Simulation summary

At the HSE06 level, near-interface Ge dangling bond (back bonds: 2 Ge, 1 O) in Al$_2$O$_3$ on Ge(001) (0.9 Å into the Ge from interface 1, the upper (001) face of Ge against Al2O3, total charge 0, reaction: Ge• + HCl → Ge-Cl + H) (remark: one path at one site in one model; the released atom ends up bonded, not free; not checked against measurements) shows a ΔE‡ (forward) of 0.23 eV, a back-reaction barrier, E$_b$,rev of 1.19 eV and an energy change of the reaction (products minus reactants) of -0.96 eV. According to r²SCAN, missing O atom near the interface of amorphous La$_2$O$_3$ with amorphous SiO$_2$ (6.1 Å into the amorphous La2O3 from interface 1, total charge +2, reaction: H in the O vacancy + H on a nearby anion → the vacancy + H2) (remark: one path at one site in one model; not checked against measurements) has a ΔE‡ (forward) of 1.09 eV. According to r²SCAN, near-interface V_O, SiO$_2$ on Si-strained Si$_{0.5}$Ge$_{0.5}$(001) (0.9 Å into the Si0.5Ge0.5 from interface 1, total charge 0, reaction: Si-Si + HCl → Si-Cl + H-Si) (remark: one path at one site in one model; not checked against measurements) has a ΔE‡ (forward) of 0.51 eV, a back-reaction barrier, E$_b$,rev of 1.82 eV and an energy change of the reaction (products minus reactants) of -1.32 eV. According to HSE06, a C dangling bond (backed by three Si, a C adatom over a second-layer C) near the interface of SiO2 on the polar faces of 4H-SiC (model 2) (0.5 Å into the amorphous SiO2 from interface 1, the Si face, (0001), of 4H-SiC against SiO2, total charge 0, reaction: C• + H2 → C-H + H) (remark: one path at one site in one model; the released atom ends up bonded, not free; this method missed its lab check) has a ΔE‡ (forward) of 0.21 eV, a back-reaction barrier, E$_b$,rev of 2.95 eV and an energy change of the reaction (products minus reactants) of -2.74 eV. According to RPBE, a regular Hf-O bond near the interface of crystalline monoclinic HfO$_2$(001) on amorphous SiO$_2$ (0.1 Å into the monoclinic HfO2 from interface 2, total charge 0, reaction: among the atoms of Hf-O + H2, a step that breaks Si-O and H-H and forms Si-H, Si-O and O-H) (remark: one path at one site in one model; a more direct path may be much lower; not checked against measurements) has a ΔE‡ (forward) of 2.24 eV and a back-reaction barrier, E$_b$,rev of 0.85 eV. According to HISS, an O vacancy near the a-Al$_2$O$_3$/ZnO(11$\bar{2}$0) interface (5.5 Å into the ZnO from interface 1, total charge +2, reaction: H in the O vacancy + H on a nearby anion → the vacancy + H2) (remark: one path at one site in one model; the reactants have a lower arrangement; not checked against measurements) has a ΔE‡ (forward) of 1.32 eV and an energy change of the reaction (products minus reactants) of 0.85 eV. According to r²SCAN+rVV10, a Ge3≡Ge• dangling bond near the GeO$_2$/Ge(110) interface (0.8 Å into the Ge from interface 2, total charge 0, reaction: Ge• + H2 → Ge-H + H) (remark: one path at one site in one model; the released atom ends up bonded, not free; not checked against measurements) has a ΔE‡ (forward) of 1.26 eV, a back-reaction barrier, E$_b$,rev of 0.86 eV and an energy change of the reaction (products minus reactants) of 0.40 eV. At the LC-ωPBE level, a Si dangling orbital (•Si≡Ge2O) in the near-interface region of HfO$_2$/SiO$_2$ on (001)-oriented Si$_{0.75}$Ge$_{0.25}$ strained to the Si lattice (0.4 Å into the Si0.75Ge0.25 from interface 4, the lower (001) face of Si0.75Ge0.25 against SiO2, total charge 0, reaction: Si• + HF → Si-F + H) (remark: one path at one site in one model; the molecule starts bonded to another atom; the released atom ends up bonded, not free; an end point may not be fully relaxed; more than one step, with one saddle converged; the path dips below its start; not checked against measurements) shows a ΔE‡ (forward) of 1.51 eV. At the HSE06 level, a threefold-coordinated As with a dangling bond (bonded to three Ga) near the HfO$_2$/GaAs(110) interface (1.2 Å into the GaAs from interface 2, the lower (110) face of GaAs against HfO2, total charge 0, reaction: As• + NH3 → As-NH2 + H) (remark: one path at one site in one model; the released atom ends up bonded, not free; not checked against measurements) shows a ΔE‡ (forward) of 2.28 eV, a back-reaction barrier, E$_b$,rev of 0.33 eV and an energy change of the reaction (products minus reactants) of 1.95 eV. At the r²SCAN level, near-interface Ge dangling bond (back bonds: 2 Ge, 1 O) in HfO$_2$ on Ge(001) (0.4 Å into the Ge from interface 2, the lower (001) face of Ge against HfO2, total charge 0, reaction: Ge-H → bare Ge + H on a nearby anion) (remark: one path at one site in one model; not checked against measurements) shows a ΔE‡ (forward) of 0.19 eV, a back-reaction barrier, E$_b$,rev of 0.99 eV and an energy change of the reaction (products minus reactants) of -0.80 eV. At the r²SCAN level, a Si3≡Si• dangling bond near the HfO$_2$/Si(001) interface (0.7 Å into the Si from interface 2, the lower (001) face of Si against HfO2, total charge 0, reaction: Si-F + H2O → Si-OH + HF) (remark: one path at one site in one model; an end point may not be fully relaxed; more than one step, with one saddle converged; the path dips below its start; not checked against measurements) shows a ΔE‡ (forward) of 0.81 eV. According to r²SCAN, an N vacancy near the interface of Si$_3$N$_4$ deposited on the polar faces of Al$_{0.25}$Ga$_{0.75}$N (3.9 Å into the Al0.25Ga0.75N from interface 1, the metal face, (0001), of Al0.25Ga0.75N against Si3N4, total charge +1, reaction: the N vacancy + H2 → 2 H on its cations) (remark: one path at one site in one model; not checked against measurements) has a ΔE‡ (forward) of 0.15 eV, a back-reaction barrier, E$_b$,rev of 2.34 eV and an energy change of the reaction (products minus reactants) of -2.19 eV. According to r²SCAN, a near-interface Ga dangling bond with three N back-bonds at SiO$_2$ on both polar faces of Al$_{0.25}$Ga$_{0.75}$N (0.6 Å into the Al0.25Ga0.75N from interface 1, the metal face, (0001), of Al0.25Ga0.75N against SiO2, total charge 0, reaction: among the atoms of Ga• + HF, a step that breaks F-H and forms Al-F and O-H) (remark: one path at one site in one model; a more direct path may be much lower; an end point may not be fully relaxed; a doubtful saddle; no saddle lies above both ends; the climb out of an intermediate well exceeds this barrier; more than one step, with one saddle converged; not checked against measurements) has a ΔE‡ (forward) of 0.00 eV. According to r²SCAN+rVV10, a regular Ga-O bond near the interface of HfO2 on GaN(0001) (0.0 Å into the GaN from interface 1, the Ga face, (0001), of GaN against HfO2, total charge 0, reaction: among the atoms of Ga-O + H2, a step that breaks O-Hf, O-Hf, Hf-O, Hf-O, Hf-H, Hf-O, O-Hf and H-H and forms O-H, O-Hf, Hf-O, O-Hf, Hf-O, Hf-O, Hf-H and Hf-O) (remark: one path at one site in one model; a more direct path may be much lower; may include a change elsewhere in the stack; the top is that of the reactants' approach, before the bond breaks; not checked against measurements) has a ΔE‡ (forward) of 0.08 eV and a back-reaction barrier, E$_b$,rev of 0.17 eV. At the HISS level, an N vacancy near the interface of Al2O3 on Al0.25Ga0.75N(0001) (4.0 Å into the Al0.25Ga0.75N from interface 1, the Ga face, (0001), of Al0.25Ga0.75N against Al2O3, total charge +1, reaction: the N vacancy + H2 → 2 H on its cations) (remark: one path at one site in one model; the H2 is bound to the site; the start is hardly a minimum; not checked against measurements) shows a ΔE‡ (forward) of 0.01 eV and an energy change of the reaction (products minus reactants) of -2.03 eV. According to RPBE, a C dangling bond (backed by three C) near the interface of SiO2 on diamond(111) (0.7 Å into the diamond from interface 2, total charge 0, reaction: C• + H2 → C-H + H) (remark: one path at one site in one model; not checked against measurements) has a ΔE‡ (forward) of 0.46 eV, a back-reaction barrier, E$_b$,rev of 0.37 eV and an energy change of the reaction (products minus reactants) of 0.09 eV. According to HSE06, near-interface Si dangling bond (back bonds: 2 Si, 1 O) in HfSiO$_4$ on Si(001) (0.7 Å into the Si from interface 1, the upper (001) face of Si against HfSiO4, total charge 0, reaction: Si• + H2O → Si-OH + H) (remark: one path at one site in one model; the start was held apart, and is no minimum; the released atom ends up bonded, not free; more than one step, with one saddle converged; the path dips below its start; not checked against measurements) has a ΔE‡ (forward) of 0.28 eV. At the r²SCAN level, an As DB (neighbors: 2 Ga, 1 Al) near the Al$_2$O$_3$/GaAs(001) interface (As-terminated GaAs) (1.0 Å into the GaAs from interface 2, the lower As-terminated (001) face of GaAs against Al2O3, total charge +1, reaction: among the atoms of As-H, a step that breaks As-H and forms As-H and As-As) (remark: one path at one site in one model; a more direct path may be much lower; not checked against measurements) shows a ΔE‡ (forward) of 1.07 eV and a back-reaction barrier, E$_b$,rev of 1.42 eV. According to r²SCAN, a regular Si-Si bond near the interface of SiO2 on Si0.75Ge0.25(001) strained to Si (1.5 Å into the Si0.75Ge0.25 from interface 1, total charge 0, reaction: Si-Si + HF → Si-F + H-Si) (remark: one path at one site in one model; not checked against measurements) has a ΔE‡ (forward) of 0.11 eV, a back-reaction barrier, E$_b$,rev of 1.81 eV and an energy change of the reaction (products minus reactants) of -1.70 eV. According to RPBE, a non-bridging O bonded to one Al near the a-Al$_2$O$_3$/1L MoS$_2$ interface (0.9 Å into the amorphous Al2O3 from interface 2, total charge 0, reaction: O-H + H′2 → O-H′ + HH′) (remark: one path at one site in one model; not checked against measurements) has a ΔE‡ (forward) of 1.74 eV, a back-reaction barrier, E$_b$,rev of 1.74 eV and an energy change of the reaction (products minus reactants) of -0.01 eV. According to HSE06, an O vacancy near the interface of orthorhombic Hf0.5Zr0.5O2(100) on amorphous SiO2 (0.6 Å into the amorphous SiO2 from interface 1, total charge +2, reaction: H in the O vacancy + H on a nearby anion → the vacancy + H2) (remark: one path at one site in one model; more than one step, with one saddle converged; not checked against measurements) has a ΔE‡ (forward) of 2.23 eV. According to RPBE, a Si dangling bond (backed by two O and one Ge) near the interface of SiO2 on Ge(001) (1.1 Å into the amorphous SiO2 from interface 2, total charge 0, reaction: Si• + H2 → Si-H + H) (remark: one path at one site in one model; the bonds that change differ from those named; the released atom ends up bonded, not free; an end point may not be fully relaxed; the path dips below its start; the same calculation in HSE06 missed its lab check) has a ΔE‡ (forward) of 1.75 eV and an energy change of the reaction (products minus reactants) of 0.34 eV. According to HISS, an O dangling bond (backed by three Hf) near the interface of amorphous HfO2 on monolayer WS2 (1.8 Å into the amorphous HfO2 from interface 1, total charge 0, reaction: O-H → bare O + H on a nearby anion) (remark: one path at one site in one model; not checked against measurements) has a ΔE‡ (forward) of 0.72 eV, a back-reaction barrier, E$_b$,rev of 1.21 eV and an energy change of the reaction (products minus reactants) of -0.49 eV. According to HISS, an O monovacancy near the interface of Al$_2$O$_3$-capped, Ga-terminated GaSb(001) (0.2 Å into the amorphous Al2O3 from interface 1, the upper cation-terminated (001) face of GaSb against Al2O3, total charge +1, reaction: H in the O vacancy → the vacancy + H on a nearby anion) (remark: one path at one site in one model; not checked against measurements) has a ΔE‡ (forward) of 2.07 eV. According to r²SCAN+rVV10, missing O atom near the interface of amorphous Al$_2$O$_3$ with amorphous SiO$_2$ (0.9 Å into the amorphous SiO2 from interface 1, total charge 0, reaction: Si-Si + a free H atom → Si• + H-Si, or a bridge of H) (remark: one path at one site in one model; the start is hardly a minimum; the reactants have a lower arrangement; not checked against measurements) has a ΔE‡ (forward) of 0.00 eV and an energy change of the reaction (products minus reactants) of -0.38 eV. According to HSE06, host-network oxygen near the interface of a-In$_2$O$_3$ covered by a-HfO$_2$ (0.0 Å into the amorphous HfO2 from interface 1, total charge +1, reaction: O-H → H on another O, sought towards the channel's middle) (remark: one path at one site in one model; the top is that of the reactants' approach, before the bond breaks; not checked against measurements) has a ΔE‡ (forward) of 0.15 eV and a back-reaction barrier, E$_b$,rev of 0.81 eV. According to HSE06, an O monovacancy near the interface of Al$_2$O$_3$-capped, In-terminated InP(001) (1.1 Å into the amorphous Al2O3 from interface 1, the upper cation-terminated (001) face of InP against Al2O3, total charge +1, reaction: H in the O vacancy → the vacancy + H on a nearby anion) (remark: one path at one site in one model; not checked against measurements) has a ΔE‡ (forward) of 0.80 eV.